Calculated properties

## V3Cr5C4O4 in Cm
GGA-PBEsol results
remark: doubtful: the cells may be in different spin or electronic states, so their differences needn't come from the stated change
mean distance from Cr to its 6 nearest neighbours: 2.088 Å